{"formula": "ordered Hf0.5Zr0.5O2", "sg": "Pc", "case": "defect pair of fluorine on the oxygen site and lanthanum on the zirconium site (F_{O}–La_{Zr}), polar orthorhombic phase, Hf and Zr in alternate (001) planes, charge +1, spin 1/2, on the O site with 2 Hf and 1 Zr at a mean 2.11 Å, about C1 symmetry, nucleus: F with 2 Hf at 2.11 to 2.19 Å and 1 La at 2.47 Å, part of the defect, 3.42 Å from the atom with the most spin", "xc": "DD-PBE0 on HSE06 geometries", "remark": "a lower, rearranged state exists", "¹⁹F isotropic hyperfine interaction A_iso [MHz]": 0.22, "axial component b of the fluorine-19 hyperfine interaction (A∥ = a_iso + 2b) [MHz]": 1.27, "net spin within the atom's Voronoi cell [electrons]": 0.000}
{"formula": "monoclinic HfO2", "case": "defect pair of fluorine on the oxygen site and scandium on the hafnium site (F_{O}–Sc_{Hf}), charge +1, spin 1/2, on the O site with 3 Hf at a mean 2.08 Å, about C1 symmetry, nucleus: F with 2 Hf at 2.15 to 2.27 Å and 1 Sc at 2.19 Å, part of the defect, 2.78 Å from the atom with the most spin", "xc": "r2SCAN on HSE06 geometries", "remark": "in a test radical the isotropic part was over 25% off the all-electron value", "¹⁹F isotropic hyperfine interaction A_iso [MHz]": 9.57, "axial component b of the fluorine-19 hyperfine interaction (A∥ = a_iso + 2b) [MHz]": 14.2}